Task: estimate the HSE06-D3(BJ)//r2SCAN+rVV10 result for the reaction N-H* + AlBr3 → N-AlBr2* + HBr (first ligand exchange) on β-Si3N4(0001) with 6.0 NH2 and 6.0 NH per nm² (1.50 nm² cell) (remark: not checked against measurements).
Answer: energy change on reactant adsorption (adsorbed minus separated) -2.59 eV, final-state energy with the by-product desorbed, referenced to the isolated reactants -0.74 eV, energy of the separated products relative to the separated reactants for the best site identified -1.06 eV, ΔE_rxn from separated reactants to products still adsorbed on the surface -1.22 eV and volatile by-product desorption energy 0.48 eV